Simulation summary

According to DFT-PBEsol, MgYPd5AsP (P4mm) has an electronic density of states near the Fermi level (within about 0.2 eV) of 0.263 states/eV per atom.
Experimentally, SiC (6H, P63mc) at ambient pressure has a hole mass of 1 m_e. At the DFT-PBEsol level, 21R-SiC (at 2 GPa) shows a hole effective mass (harmonic mean over directions) of 0.627 m0.
According to PET-OMAD-S (machine-learned potential), La5Y3Sb8 (R-3m) (+2.25% biaxial strain in the (0001) plane, other dimensions held) has a ΔE vs. the undeformed cell of 10.41 meV per atom and an average in-plane stress (σ<sub>xx</sub> + σ<sub>yy</sub>)/2 (tensile > 0) of 2.238 GPa.
At the PET-OMat-S+D3(BJ) (machine-learned potential) level, Mg<sub>2</sub>AlSbN<sub>4</sub> (Pmn2<sub>1</sub>) (-1.5% uniaxial strain along [001]) shows a volume per atom of 12.4 Å3/atom.
According to PBEsol+SOC, C<sub>10</sub>H<sub>14</sub>FeN<sub>4</sub>O<sub>12</sub> (P-1) (at 8 GPa) has a magnetization M of 0.10 μB per atom.
At the DFT-HSE06 level, BaHfSn<sub>2</sub>O<sub>6</sub> (P4mm) shows a calculated lowest direct band-gap energy E<sub>dir</sub> of 4.332 eV.
At the DFT-r2SCAN level, vacancy-ordered double perovskite Rb<sub>2</sub>SeBr<sub>6</sub> (at 8 GPa) shows a hole effective mass (harmonic mean over directions) of 1.011 m0.
At the PBEsol+U level, InFeGaF6 (C2) (spins parallel) (remark: doubtful: the cell isn't fully relaxed) shows a magnetization M of 0.44 μB per atom.
According to DFT (LDA), C<sub>2</sub>H<sub>12</sub>F<sub>6</sub>N<sub>6</sub>Ti (C2/m) has a calculated band gap E<sub>g</sub> of 2.78 eV.
According to DFT-r2SCAN, NbAl<sub>2</sub>Co (I4/mmm) (no spin) (remark: doubtful: it includes the strain energy of another functional's geometry) has an energy difference ΔE relative to the calculation started from ferromagnetic (FM) order of 283.0 meV per Co atom.
At the HSE03 level, Sc<sub>2</sub>W (I4/mmm) shows a calculated band gap E<sub>g</sub> of 0.00 eV.
At the DFT-r2SCAN level, CdCrSi<sub>4</sub>O<sub>10</sub> (P4/ncc) (remark: without LO-TO splitting) shows a highest Γ-point phonon frequency of 1287 1/cm.